compound & symmetry & method & mean electron effective mass [m_e] \\
\hline
LaBiO$_{2}$Se & I4mm & SCAN+rVV10 & 0.26 \\
YAuO$_{2}$ & R$\bar{3}$m & mBJ & 0.47 \\